Computed values

amorphous oxide with a metal composition of In:Ga:Zn = 1:2:1, O atom (neighbours Ga at 1.84 Å (which has 4 O), Ga at 1.88 Å (5 O), In at 2.18 Å (5 O)), melt-quench model no. 5, without defects, 1 eV smearing, energy calibration from the experimental ZnO peak position by r²SCAN with half a core hole (remark: such values missed their lab check; a learned potential made the glass) → onset energy of the oxygen K-edge NEXAFS spectrum at the 0.25 Mb level 531.98 eV, normalized first moment of the O K-edge XAS spectrum over 528–548 eV 539.01 eV, energy of the 1st of 3 peaks in the oxygen K-edge X-ray absorption spectrum 536.0 eV, energy of the 2nd of 3 maxima in the oxygen K-edge X-ray absorption spectrum 538.1 eV, O K-edge XAS peak energy E_peak (3rd of 3) 545.6 eV
InGaZnO4 (amorphous, quench rate = 3 K/ps), O atom (neighbours Ga at 1.84 Å (which has 4 O), Ga at 1.88 Å (4 O), In at 2.09 Å (6 O)), melt-quench model no. 7, without defects, 1 eV smearing, energy calibration from the experimental ZnO peak position by LAK with a full core hole on r²SCAN geometries (remark: such values missed their lab check; a learned potential made the glass) → onset energy of the oxygen K-edge NEXAFS spectrum at the 0.25 Mb level 532.71 eV, normalized first moment of the O K-edge XAS spectrum over 528–548 eV 538.70 eV, energy of the 1st of 3 peaks in the oxygen K-edge X-ray absorption spectrum 534.4 eV, energy of the 2nd of 3 maxima in the oxygen K-edge X-ray absorption spectrum 539.3 eV, O K-edge XAS peak energy E_peak (3rd of 3) 547.2 eV
amorphous gallium-zinc oxide (5:1 Ga:Zn), O atom (neighbours Ga at 1.86 Å (which has 4 O), Ga at 1.90 Å (5 O), Ga at 2.13 Å (5 O), Zn at 2.15 Å (3 O); 3.45 Å from the defect) at an O vacancy (charge 0; the missing O was bonded to 2 Ga and 1 Zn; nearest metals Zn at 1.6 Å, Ga at 1.7 Å, Ga at 1.7 Å, Ga at 3.2 Å and Ga at 3.7 Å), broadening width 1 eV, energies corrected to reproduce the experimental peak in ZnO by r²SCAN with a full core hole (remark: such values missed their lab check; a learned potential made the glass) → onset energy of the oxygen K-edge NEXAFS spectrum at the 0.25 Mb level 532.38 eV, normalized first moment of the O K-edge XAS spectrum over 528–548 eV 539.18 eV, energy of the 1st of 2 peaks in the oxygen K-edge X-ray absorption spectrum 535.0 eV, energy of the 2nd of 2 maxima in the oxygen K-edge X-ray absorption spectrum 541.3 eV
amorphous In-Zn oxide (In:Zn = 1:2), O atom (neighbours Zn at 1.96 Å (which has 4 O), Zn at 2.01 Å (4 O), In at 2.12 Å (5 O), Zn at 2.28 Å (4 O)), defect-free, quenched sample 6, 1 eV broadening, energy scale calibrated to ZnO's measured peak by r²SCAN with a full core hole (remark: such values missed their lab check; a learned potential made the glass) → onset energy of the oxygen K-edge NEXAFS spectrum at the 0.25 Mb level 531.93 eV, normalized first moment of the O K-edge XAS spectrum over 528–548 eV 538.14 eV, energy of the 1st of 2 peaks in the oxygen K-edge X-ray absorption spectrum 534.4 eV, energy of the 2nd of 2 maxima in the oxygen K-edge X-ray absorption spectrum 536.3 eV
amorphous oxide with a metal composition of In:Ga:Zn = 4:2:3, O atom (neighbours Zn at 2.01 Å (which has 5 O), In at 2.11 Å (5 O), In at 2.12 Å (5 O), Ga at 2.15 Å (5 O); 2.77 Å from the defect) at an O vacancy (charge +2; the missing O was bonded to 2 In and 1 Ga; nearest metals In at 2.3 Å, In at 2.3 Å, Ga at 2.4 Å, Zn at 2.6 Å and Zn at 3.4 Å), broadening width 1 eV, energies corrected to reproduce the experimental peak in ZnO by r²SCAN with a full core hole (remark: such values missed their lab check; a learned potential made the glass) → onset energy of the oxygen K-edge NEXAFS spectrum at the 0.25 Mb level 531.68 eV, normalized first moment of the O K-edge XAS spectrum over 528–548 eV 538.62 eV, energy of the 1st of 4 peaks in the oxygen K-edge X-ray absorption spectrum 533.3 eV, energy of the 2nd of 4 maxima in the oxygen K-edge X-ray absorption spectrum 536.3 eV, O K-edge XAS peak energy E_peak (3rd of 4) 539.0 eV, energy position of peak 4 of 4 in the O K-edge X-ray absorption near-edge structure 543.7 eV
amorphous oxide with a metal composition of In:Ga:Zn = 1:4:1, O atom (neighbours Ga at 1.80 Å (which has 4 O), Ga at 1.85 Å (4 O), In at 2.31 Å (6 O)), melt-quench model no. 6, without defects, 1 eV smearing, energy calibration from the experimental ZnO peak position by r²SCAN with half a core hole (remark: such values missed their lab check; a learned potential made the glass) → onset energy of the oxygen K-edge NEXAFS spectrum at the 0.25 Mb level 532.49 eV, normalized first moment of the O K-edge XAS spectrum over 528–548 eV 538.95 eV, energy of the 1st of 4 peaks in the oxygen K-edge X-ray absorption spectrum 534.4 eV, energy of the 2nd of 4 maxima in the oxygen K-edge X-ray absorption spectrum 535.9 eV, O K-edge XAS peak energy E_peak (3rd of 4) 537.9 eV, energy position of peak 4 of 4 in the O K-edge X-ray absorption near-edge structure 542.4 eV
amorphous indium-gallium oxide (2:1 In:Ga), O atom (neighbours Ga at 1.91 Å (which has 5 O), In at 2.06 Å (6 O), In at 2.14 Å (6 O)), melt-quench model no. 7, without defects, 1 eV smearing, energy calibration from the experimental ZnO peak position by LAK with a full core hole on r²SCAN geometries (remark: such values missed their lab check; a learned potential made the glass) → onset energy of the oxygen K-edge NEXAFS spectrum at the 0.25 Mb level 531.76 eV, normalized first moment of the O K-edge XAS spectrum over 528–548 eV 538.43 eV, energy of the 1st of 3 peaks in the oxygen K-edge X-ray absorption spectrum 533.8 eV, energy of the 2nd of 3 maxima in the oxygen K-edge X-ray absorption spectrum 538.6 eV, O K-edge XAS peak energy E_peak (3rd of 3) 540.2 eV
amorphous oxide with a metal composition of In:Ga:Zn = 1:3:6, O atom (neighbours Zn at 2.04 Å (which has 4 O), Ga at 2.07 Å (5 O), In at 2.17 Å (5 O), In at 2.24 Å (6 O)), melt-quench model no. 6, without defects, 1 eV smearing, energy calibration from the experimental ZnO peak position by r²SCAN with half a core hole (remark: such values missed their lab check; a learned potential made the glass) → onset energy of the oxygen K-edge NEXAFS spectrum at the 0.25 Mb level 531.70 eV, normalized first moment of the O K-edge XAS spectrum over 528–548 eV 538.39 eV, energy of the 1st of 2 peaks in the oxygen K-edge X-ray absorption spectrum 537.4 eV, energy of the 2nd of 2 maxima in the oxygen K-edge X-ray absorption spectrum 543.0 eV
amorphous indium-gallium oxide (1:5 In:Ga), O atom (neighbours Ga at 1.81 Å (which has 4 O), Ga at 1.85 Å (4 O), Ga at 1.97 Å (5 O)), melt-quench model no. 1, without defects, 1 eV smearing, energy calibration from the experimental ZnO peak position by LAK with a full core hole on r²SCAN geometries (remark: such values missed their lab check; a learned potential made the glass) → onset energy of the oxygen K-edge NEXAFS spectrum at the 0.25 Mb level 532.98 eV, normalized first moment of the O K-edge XAS spectrum over 528–548 eV 538.71 eV, energy of the 1st of 2 peaks in the oxygen K-edge X-ray absorption spectrum 535.0 eV, energy of the 2nd of 2 maxima in the oxygen K-edge X-ray absorption spectrum 545.0 eV
amorphous indium-zinc oxide (1:3 In:Zn), O atom (of a hydroxyl; neighbours Zn at 1.94 Å (which has 4 O), In at 2.07 Å (6 O); H at 1.001 Å; 1.0 Å from the defect) at interstitial H (charge +1; as a hydroxyl; nearest metals Zn at 2.4 Å, Zn at 2.5 Å, In at 2.6 Å, In at 2.9 Å and Zn at 2.9 Å), broadening width 1 eV, energies corrected to reproduce the experimental peak in ZnO by r²SCAN with a full core hole (remark: such values missed their lab check; a learned potential made the glass; includes a lasting rearrangement of the glass) → onset energy of the oxygen K-edge NEXAFS spectrum at the 0.25 Mb level 533.20 eV, normalized first moment of the O K-edge XAS spectrum over 528–548 eV 539.61 eV, energy of the 1st of 2 peaks in the oxygen K-edge X-ray absorption spectrum 536.9 eV, energy of the 2nd of 2 maxima in the oxygen K-edge X-ray absorption spectrum 538.9 eV
amorphous oxide with a metal composition of In:Ga:Zn = 1:3:2, O atom (neighbours In at 2.05 Å (which has 5 O), In at 2.08 Å (5 O), Zn at 2.22 Å (5 O)), melt-quench model no. 7, without defects, 1 eV smearing, energy calibration from the experimental ZnO peak position by LAK with a full core hole on r²SCAN geometries (remark: such values missed their lab check; a learned potential made the glass) → onset energy of the oxygen K-edge NEXAFS spectrum at the 0.25 Mb level 530.24 eV, normalized first moment of the O K-edge XAS spectrum over 528–548 eV 537.91 eV, energy of the 1st of 3 peaks in the oxygen K-edge X-ray absorption spectrum 531.7 eV, energy of the 2nd of 3 maxima in the oxygen K-edge X-ray absorption spectrum 536.9 eV, O K-edge XAS peak energy E_peak (3rd of 3) 542.1 eV
amorphous oxide with a metal composition of In:Ga:Zn = 10:1:1, O atom (neighbours Zn at 2.06 Å (which has 5 O), In at 2.10 Å (5 O), In at 2.17 Å (6 O), In at 2.19 Å (6 O)), melt-quench model no. 5, without defects, 1 eV smearing, energy calibration from the experimental ZnO peak position by r²SCAN with a full core hole (remark: such values missed their lab check; a learned potential made the glass) → onset energy of the oxygen K-edge NEXAFS spectrum at the 0.25 Mb level 531.67 eV, normalized first moment of the O K-edge XAS spectrum over 528–548 eV 538.52 eV, energy of the 1st of 3 peaks in the oxygen K-edge X-ray absorption spectrum 533.7 eV, energy of the 2nd of 3 maxima in the oxygen K-edge X-ray absorption spectrum 538.2 eV, O K-edge XAS peak energy E_peak (3rd of 3) 541.5 eV
amorphous gallium-zinc oxide (1:5 Ga:Zn), O atom (neighbours Zn at 1.90 Å (which has 4 O), Zn at 1.94 Å (3 O), Zn at 2.01 Å (4 O), Zn at 2.06 Å (3 O); 2.82 Å from the defect) at an O vacancy (charge 0; the missing O was bonded to 4 Zn; nearest metals Zn at 1.5 Å, Zn at 1.7 Å, Zn at 2.0 Å, Zn at 2.1 Å and Zn at 2.8 Å), broadening width 1 eV, energies corrected to reproduce the experimental peak in ZnO by LAK with a full core hole on r²SCAN geometries (remark: such values missed their lab check; a learned potential made the glass) → onset energy of the oxygen K-edge NEXAFS spectrum at the 0.25 Mb level 531.55 eV, normalized first moment of the O K-edge XAS spectrum over 528–548 eV 538.56 eV, energy of the 1st of 3 peaks in the oxygen K-edge X-ray absorption spectrum 536.2 eV, energy of the 2nd of 3 maxima in the oxygen K-edge X-ray absorption spectrum 543.3 eV, O K-edge XAS peak energy E_peak (3rd of 3) 545.5 eV
amorphous indium-gallium oxide (1:1 In:Ga), O atom (neighbours Ga at 1.91 Å (which has 4 O), Ga at 1.97 Å (5 O), In at 2.11 Å (5 O)), melt-quench model no. 7, without defects, 1 eV smearing, energy calibration from the experimental ZnO peak position by r²SCAN with half a core hole (remark: such values missed their lab check; a learned potential made the glass) → onset energy of the oxygen K-edge NEXAFS spectrum at the 0.25 Mb level 531.90 eV, normalized first moment of the O K-edge XAS spectrum over 528–548 eV 538.98 eV, energy of the 1st of 4 peaks in the oxygen K-edge X-ray absorption spectrum 533.8 eV, energy of the 2nd of 4 maxima in the oxygen K-edge X-ray absorption spectrum 538.7 eV, O K-edge XAS peak energy E_peak (3rd of 4) 541.0 eV, energy position of peak 4 of 4 in the O K-edge X-ray absorption near-edge structure 545.8 eV
amorphous gallium-zinc oxide (1:2 Ga:Zn), O atom (neighbours Ga at 1.89 Å (which has 3 O), Ga at 1.89 Å (5 O), Zn at 1.96 Å (4 O); 3.18 Å from the defect) at an O vacancy (charge 0; the missing O was bonded to 2 Ga and 1 Zn; nearest metals Zn at 1.5 Å, Ga at 1.9 Å, Ga at 2.4 Å, Ga at 2.9 Å and Zn at 3.2 Å), broadening width 1 eV, energies corrected to reproduce the experimental peak in ZnO by r²SCAN with half a core hole (remark: such values missed their lab check; a learned potential made the glass; includes a lasting rearrangement of the glass) → onset energy of the oxygen K-edge NEXAFS spectrum at the 0.25 Mb level 532.10 eV, normalized first moment of the O K-edge XAS spectrum over 528–548 eV 539.01 eV, energy of the 1st of 3 peaks in the oxygen K-edge X-ray absorption spectrum 534.9 eV, energy of the 2nd of 3 maxima in the oxygen K-edge X-ray absorption spectrum 537.8 eV, O K-edge XAS peak energy E_peak (3rd of 3) 544.7 eV
amorphous gallium-zinc oxide (2:1 Ga:Zn), O atom (neighbours Ga at 1.82 Å (which has 4 O), Ga at 1.89 Å (5 O), Zn at 2.09 Å (4 O)), melt-quench model no. 3, without defects, 1 eV smearing, energy calibration from the experimental ZnO peak position by r²SCAN with half a core hole (remark: such values missed their lab check; a learned potential made the glass) → onset energy of the oxygen K-edge NEXAFS spectrum at the 0.25 Mb level 532.21 eV, normalized first moment of the O K-edge XAS spectrum over 528–548 eV 539.38 eV, energy of the 1st of 4 peaks in the oxygen K-edge X-ray absorption spectrum 534.5 eV, energy of the 2nd of 4 maxima in the oxygen K-edge X-ray absorption spectrum 539.3 eV, O K-edge XAS peak energy E_peak (3rd of 4) 542.6 eV, energy position of peak 4 of 4 in the O K-edge X-ray absorption near-edge structure 547.3 eV
amorphous In-Ga oxide (In:Ga = 1:2), O atom (neighbours Ga at 1.82 Å (which has 4 O), Ga at 2.07 Å (6 O), In at 2.12 Å (6 O)), defect-free, quenched sample 2, 1 eV broadening, energy scale calibrated to ZnO's measured peak by r²SCAN with half a core hole (remark: such values missed their lab check; a learned potential made the glass) → onset energy of the oxygen K-edge NEXAFS spectrum at the 0.25 Mb level 531.93 eV, normalized first moment of the O K-edge XAS spectrum over 528–548 eV 538.85 eV, energy of the 1st of 3 peaks in the oxygen K-edge X-ray absorption spectrum 533.5 eV, energy of the 2nd of 3 maxima in the oxygen K-edge X-ray absorption spectrum 535.7 eV, O K-edge XAS peak energy E_peak (3rd of 3) 540.4 eV
amorphous oxide with a metal composition of In:Ga:Zn = 2:1:2, O atom (of a hydroxyl; neighbours Zn at 1.96 Å (which has 4 O), Zn at 2.01 Å (4 O), In at 2.28 Å (6 O); H at 0.981 Å; 0.98 Å from the defect) at interstitial H (charge +1; as a hydroxyl; nearest metals Zn at 2.5 Å, Zn at 2.5 Å, Ga at 2.5 Å, In at 2.7 Å and In at 3.2 Å), broadening width 1 eV, energies corrected to reproduce the experimental peak in ZnO by r²SCAN with a full core hole (remark: such values missed their lab check; a learned potential made the glass) → onset energy of the oxygen K-edge NEXAFS spectrum at the 0.25 Mb level 533.92 eV, normalized first moment of the O K-edge XAS spectrum over 528–548 eV 539.40 eV, O K-edge absorption peak energy (single peak) 536.7 eV
amorphous oxide with a metal composition of In:Ga:Zn = 2:1:1, O atom (neighbours Ga at 1.89 Å (which has 4 O), In at 2.09 Å (5 O), In at 2.11 Å (5 O)), melt-quench model no. 6, without defects, 1 eV smearing, energy calibration from the experimental ZnO peak position by LAK with a full core hole on r²SCAN geometries (remark: such values missed their lab check; a learned potential made the glass) → onset energy of the oxygen K-edge NEXAFS spectrum at the 0.25 Mb level 531.80 eV, normalized first moment of the O K-edge XAS spectrum over 528–548 eV 538.53 eV, energy of the 1st of 3 peaks in the oxygen K-edge X-ray absorption spectrum 533.0 eV, energy of the 2nd of 3 maxima in the oxygen K-edge X-ray absorption spectrum 536.1 eV, O K-edge XAS peak energy E_peak (3rd of 3) 537.8 eV
amorphous In-Ga-Zn oxide (In:Ga:Zn = 3:2:1), O atom (neighbours Ga at 1.88 Å (which has 5 O), In at 2.08 Å (5 O), In at 2.10 Å (6 O)), defect-free, quenched sample 8, 1 eV broadening, energy scale calibrated to ZnO's measured peak by LAK with a full core hole on r²SCAN geometries (remark: such values missed their lab check; a learned potential made the glass) → onset energy of the oxygen K-edge NEXAFS spectrum at the 0.25 Mb level 531.60 eV, normalized first moment of the O K-edge XAS spectrum over 528–548 eV 538.56 eV, energy of the 1st of 4 peaks in the oxygen K-edge X-ray absorption spectrum 533.3 eV, energy of the 2nd of 4 maxima in the oxygen K-edge X-ray absorption spectrum 535.6 eV, O K-edge XAS peak energy E_peak (3rd of 4) 537.9 eV, energy position of peak 4 of 4 in the O K-edge X-ray absorption near-edge structure 540.4 eV
amorphous In-Zn oxide (In:Zn = 1:1), O atom (neighbours Zn at 1.95 Å (which has 4 O), In at 2.10 Å (6 O), In at 2.12 Å (6 O), Zn at 2.34 Å (5 O)), defect-free, quenched sample 5, 1 eV broadening, energy scale calibrated to ZnO's measured peak by r²SCAN with half a core hole (remark: such values missed their lab check; a learned potential made the glass) → onset energy of the oxygen K-edge NEXAFS spectrum at the 0.25 Mb level 531.62 eV, normalized first moment of the O K-edge XAS spectrum over 528–548 eV 538.30 eV, energy of the 1st of 3 peaks in the oxygen K-edge X-ray absorption spectrum 533.9 eV, energy of the 2nd of 3 maxima in the oxygen K-edge X-ray absorption spectrum 538.0 eV, O K-edge XAS peak energy E_peak (3rd of 3) 540.4 eV
amorphous In-Zn oxide (In:Zn = 5:1), O atom (neighbours Zn at 2.05 Å (which has 5 O), In at 2.12 Å (6 O), In at 2.20 Å (6 O), In at 2.28 Å (6 O)), defect-free, quenched sample 1, 1 eV broadening, energy scale calibrated to ZnO's measured peak by r²SCAN with half a core hole (remark: such values missed their lab check; a learned potential made the glass) → onset energy of the oxygen K-edge NEXAFS spectrum at the 0.25 Mb level 531.38 eV, normalized first moment of the O K-edge XAS spectrum over 528–548 eV 538.28 eV, energy of the 1st of 3 peaks in the oxygen K-edge X-ray absorption spectrum 533.1 eV, energy of the 2nd of 3 maxima in the oxygen K-edge X-ray absorption spectrum 534.9 eV, O K-edge XAS peak energy E_peak (3rd of 3) 537.7 eV
amorphous oxide with a metal composition of In:Ga:Zn = 5:1:3, O atom (neighbours Zn at 1.97 Å (which has 5 O), In at 2.12 Å (5 O), In at 2.14 Å (5 O), Zn at 2.27 Å (5 O)), melt-quench model no. 6, without defects, 1 eV smearing, energy calibration from the experimental ZnO peak position by r²SCAN with half a core hole (remark: such values missed their lab check; a learned potential made the glass) → onset energy of the oxygen K-edge NEXAFS spectrum at the 0.25 Mb level 531.06 eV, normalized first moment of the O K-edge XAS spectrum over 528–548 eV 538.60 eV, energy of the 1st of 3 peaks in the oxygen K-edge X-ray absorption spectrum 533.1 eV, energy of the 2nd of 3 maxima in the oxygen K-edge X-ray absorption spectrum 535.7 eV, O K-edge XAS peak energy E_peak (3rd of 3) 539.6 eV
amorphous gallium-zinc oxide (1:1 Ga:Zn), O atom (neighbours Ga at 1.88 Å (which has 4 O), Ga at 1.94 Å (4 O), Zn at 2.11 Å (4 O), Zn at 2.12 Å (4 O)), melt-quench model no. 4, without defects, 1 eV smearing, energy calibration from the experimental ZnO peak position by r²SCAN with a full core hole (remark: such values missed their lab check; a learned potential made the glass) → onset energy of the oxygen K-edge NEXAFS spectrum at the 0.25 Mb level 532.95 eV, normalized first moment of the O K-edge XAS spectrum over 528–548 eV 538.52 eV, energy of the 1st of 2 peaks in the oxygen K-edge X-ray absorption spectrum 534.3 eV, energy of the 2nd of 2 maxima in the oxygen K-edge X-ray absorption spectrum 540.8 eV